| formula | case | theory | remark | result |
|---|---|---|---|---|
| a C dangling bond (backed by three Si) near the interface of SiO2 on 4H-SiC(1-100) | 0.2 Å into the 4H-SiC from interface 1, total charge 0, reaction: C• + H2 → C-H + H | r²SCAN+rVV10 + transition-state theory with a kT/h prefactor | one path at one site in one model; the same calculation in HSE06 missed its lab check | log10(k_forward [s⁻¹]), ZPE included, at 125 °C 7.6; log10(k_forward [s⁻¹]), ZPE included, at 400 °C 10.0; log10 of the reverse-reaction rate per second with zero-point vibrational energy correction, 125 °C 8.7; log10 of the reverse-reaction rate per second with zero-point vibrational energy correction, 400 °C 10.6 |
| Si dangling bond with two Ge back bonds and one O back bond near the interface between a HfO2/SiO2 stack and Si0.75Ge0.25(001) strained to the Si lattice constant | 0.4 Å into the Si0.75Ge0.25 from interface 4, the lower (001) face of Si0.75Ge0.25 against SiO2, total charge 0, reaction: Si-H + HF → Si-F + H2 | r²SCAN + transition-state theory with a kT/h prefactor | one path at one site in one model; not checked against measurements | log10(k_forward [s⁻¹]), ZPE included, at 125 °C -9.9; log10(k_forward [s⁻¹]), ZPE included, at 400 °C -0.3 |
| a Si dangling bond (backed by three O) near the interface of SiO2 on Si(001) (model 4) | 3.8 Å into the amorphous SiO2 from interface 1, total charge 0, reaction: Si• + H2 → Si-H + H | RPBE + transition-state theory with a kT/h prefactor | one path at one site in one model; the same calculation in HSE06 missed its lab check | log10(k_forward [s⁻¹]), ZPE included, at 125 °C 8.0; log10(k_forward [s⁻¹]), ZPE included, at 400 °C 10.2 |
| a regular O atom near the interface of amorphous SiO2 on amorphous InGaZnO4 (model 2) | 1.3 Å into the amorphous InGaZnO4 from interface 2, total charge +1, reaction: O-H → H on another O, sought towards the channel's middle | HISS + transition-state theory with a kT/h prefactor | one path at one site in one model; not checked against measurements | log10(k_forward [s⁻¹]), ZPE included, at 125 °C -3.8; log10(k_forward [s⁻¹]), ZPE included, at 400 °C 3.2; log10 of the reverse-reaction rate per second with zero-point vibrational energy correction, 125 °C 9.6; log10 of the reverse-reaction rate per second with zero-point vibrational energy correction, 400 °C 11.2 |
| an O vacancy near the interface of HfO2/SiO2 on Si(001) | 0.3 Å into the Si from interface 1, the upper (001) face of Si against SiO2, total charge +1, reaction: Si-H-Si → Si-Si + H on a nearby anion | HSE06 + transition-state theory with a kT/h prefactor | one path at one site in one model; not checked against measurements | log10(k_forward [s⁻¹]), ZPE included, at 125 °C -14.1; log10(k_forward [s⁻¹]), ZPE included, at 400 °C -2.8 |